First-principles data

r2SCAN (CP2K, on a learned potential's structure, f shell: True, mesh ang: 28, transmission mesh ang: 130) gives a Σ3 (111) twin boundary in molybdenum with carbon replacing the host atom at the crowded site a specific resistance of 1.160 fΩ m².

r2SCAN gives a Σ11(113) grain boundary in Mo with O in hole 2 a segregation energy per defect of -1.95 eV, a boundary energy of 1.09 J/m² and an excess volume of 0.413 Å.

r2SCAN (CP2K, on a learned potential's structure) gives P hopping along Si²⁺-NH(for O)-Si³⁺ at a rough Si(001)/SiO2 interface (across 7: Si-O-Si 133°) a migration barrier of 0 eV.

r2SCAN (VASP, unrelaxed, k points: 4) gives substitutional As on Si site 13 (6 Ti and 2 Si neighbors) in the film of the amorphous Ti0.50Si0.50/Si contact (sample 6) a segregation energy from the bulk of -0.68 eV and a shift of the electron barrier of -0.016 eV.

HSE06 (VASP) gives O2 on Pt(111) at +2% strain, with oxygen at 1/4 ML a O2 dissociation barrier of 0.97 eV, a O2 dissociative adsorption energy of -1.30 eV and a work function before O2 arrives of 6.16 eV.

HSE06 (VASP, free layers: 2, k points: 12, layers: 4) predicts that an oxygen adlayer on an Os(0001) slab at +2% strain with the second metal layer replaced by Ir has a O adsorption energy from 1/2 to 1 ML of -1.63 eV.

HSE06 gives C migration along the Si⁰-Si³⁺-O path at the Si(110)/SiO2 interface (model G, entry 17, Si-Si bond length 2.33 Å, Si-O-Si angle 136°) a formation energy relative to the atom in crystalline Si of 0.66 eV.

CCSD(T) at the basis limit predicts that the As(NH2) insertion step at the H3Si–SiH3 bond has an insertion barrier of 10.66 kJ/mol, a reaction energy of -200.01 kJ/mol and a singlet-triplet gap of the attacker of -19.38 kJ/mol.

HSE06 (VASP, on a learned potential's structure, mesh: 2) gives the Ga jump from Si³⁺ to Si⁴⁺ via bridging O in amorphous SiO2 with an O vacancy (across bridge 1, ∠Si–O–Si = 115°) an energy change in the hop of 0.870 eV.

HSE06 with spin–orbit coupling gives Sb_Si at the a-Ti0.50Si0.50/Si contact (plane 4, site 3, 4 Si neighbours, sample 7) a segregation energy from the bulk of -0.46 eV and a shift of the electron barrier of -0.663 eV.

r2SCAN (our DFT code, on a learned potential's structure, mesh ang: 32) gives the Cu Σ7(123) GB co-doped with S (interstitial site 3) and C (tight substitutional site) in a 2× cell a segregation energy per defect of -0.64 eV and a boundary energy of 0.52 J/m².

RPA (VASP) predicts that an O adlayer on a monolayer Re film on Pd(111) under an imposed strain of +4% has a O adsorption energy at 1/4 ML of -4.09 eV and a O adsorption energy from 1/4 to 1/2 ML of -3.56 eV.

r2SCAN predicts that a Σ11(332) grain boundary in Mo with O for its roomy atom and S for its tight atom has a segregation energy per defect of -1.68 eV, an excess volume of 1.41 Å and a specific resistance of 1.391 fΩ m².

the mean of r2SCAN and BEEF-vdW gives oxygen on Zr(0001), after 31 L of O2 at 400 K (remark: a bulk oxide is more stable) an adsorption energy of the last O atoms of -4.82 eV and a mean O adsorption energy of -5.73 eV.

r2SCAN (our DFT code) predicts that O2 on Rh(111) under -2% strain, precovered with 3/8 ML O next to the pair has a O2 dissociation barrier of 0.41 eV, a O2 dissociative adsorption energy of -1.82 eV and a work function before O2 arrives of 6.10 eV.

r2SCAN (VASP, relaxed, arrangements: 3) predicts that the B jump along Si⁰–Si³⁺–O at Si(110)/SiO2 (model E, entry 2, d_Si–Si = 2.30 Å, θ_Si–O–Si = 121°, q = +1) has an energy change in the hop of 0.400 eV.

HSE06 with spin–orbit coupling predicts that the P dopant occupying the Ge position surrounded by 8 Ti and 1 Si within amorphous Ti0.62(Si,Ge)0.38 in contact with Si0.5Ge0.5 (site 7 of sample 1) has a segregation energy from the bulk of -1.86 eV and a shift of the electron barrier of 0.02 eV.

HSE06 with spin–orbit coupling predicts that B for Si in plane 1 (site 3, with 2 Ni and 3 Si as neighbours) at a contact of amorphous Ni0.50Si0.50 on Si, sample 4 has a segregation energy from the bulk of 0.22 eV and a shift of the electron barrier of 0.194 eV.

HSE06 (our DFT code) predicts that the monolayer Cu/Ir(111) surface with adsorbed oxygen has a O adsorption energy from 1/2 to 1 ML of 0.81 eV.

HSE06 (VASP, on relaxed structures, cutoff ev: 600, fock grid: Normal, force limit: 0.02) predicts that O hopping along Si⁰-Si³⁺-O at a Si(111)/SiO2 interface, model E (entry 50: Si-Si 2.34 Å, Si-O-Si 136°) has a formation energy relative to the atom in crystalline Si of -0.78 eV.

r2SCAN (our DFT code, four layers) predicts that O_ads on (111)-oriented Pd has a O adsorption energy from 1/2 to 1 ML of 0.58 eV.

r2SCAN (our DFT code, on a learned potential's structure) predicts that the Rh Σ9(221) grain boundary with B, N and S at interstitial sites 1, 2 and 3 respectively has a specific resistance of 0.815 fΩ m².

r2SCAN (CP2K, on a learned potential's structure, mesh ang: 40, transmission mesh ang: 190) predicts that the oxygen-decorated Σ5(210) grain boundary of copper (solute in interstice 1, 2-fold supercell) has a specific resistance of 0.614 fΩ m².

r2SCAN (VASP, relaxed, force limit: 0.015) gives Si hopping along Si³⁺-O-Si⁴⁺ at a Si(110)/SiO2 interface, model D (across 7: Si-O-Si 127°) at -3.0% strain a formation energy relative to the atom in crystalline Si of 4.66 eV.